a free-standing (111) film of 5 cation layers cut from polar orthorhombic (Pca21) Hf0.5Zr0.5O2, polar axis c, Hf and Zr in alternate planes, at +3% biaxial strain, with 1 × (OH⁻ added on the positive face and H⁺ added on the negative face) per 48 Å² cell
functional: r2SCAN+rVV10
remark: not checked against measurements
mean bond distance from O to its 2 nearest-neighbor cations at the surface the polarization points away from: 2.02 Å
average Bader charge of O bonded to 2 cations at the negative polar face: -1.28 e
mean bond distance from O to its 3 nearest-neighbor cations at the surface the polarization points away from: 2.19 Å
average Bader charge of O bonded to 3 cations at the negative polar face: -1.34 e
mean bond distance from O to its 4 nearest-neighbor cations at the surface the polarization points away from: 2.21 Å
average Bader charge of O bonded to 4 cations at the negative polar face: -1.33 e

free-standing (011) slab of polar orthorhombic (Pca21) HfO₂ with 8 cation layers, P_s along c, 1×2 surface mesh, O²⁻ added to and removed from the positive and negative faces respectively, 1 each per 74 Å² cell
functional: r2SCAN+rVV10
remark: not checked against measurements
average bond length d_avg of O coordinated to 2 metal atoms at the surface with positive polarization charge: 2.01 Å
⟨q_Bader⟩ of O_2c at the positive polar surface: -1.28 e
average bond length d_avg of O coordinated to 3 metal atoms at the surface with positive polarization charge: 2.13 Å
⟨q_Bader⟩ of O_3c at the positive polar surface: -1.31 e

free-standing rutile (P42/mnm) TiO₂(110) slab with 4 cation layers, +2% equibiaxial strain, adsorbate-free
functional: r2SCAN+rVV10
remark: not checked against measurements
⟨M–O⟩ bond length of 2-coordinated surface O atoms: 1.82 Å
mean QTAIM charge of surface O with 2 nearest-neighbour cations: -1.03 e
⟨M–O⟩ bond length of 3-coordinated surface O atoms: 2.01 Å
mean QTAIM charge of surface O with 3 nearest-neighbour cations: -1.21 e

antipolar o-ZrO₂ (011) film (Pbca, freestanding, 12 cation layers thick), hkl relative to a 10.1 Å × 5.3 Å × 5.1 Å cell, unpassivated
functional: r2SCAN+rVV10
remark: not checked against measurements
⟨M–O⟩ bond length of 2-coordinated surface O atoms: 2.02 Å
mean QTAIM charge of surface O with 2 nearest-neighbour cations: -1.27 e
⟨M–O⟩ bond length of 3-coordinated surface O atoms: 2.15 Å
mean QTAIM charge of surface O with 3 nearest-neighbour cations: -1.33 e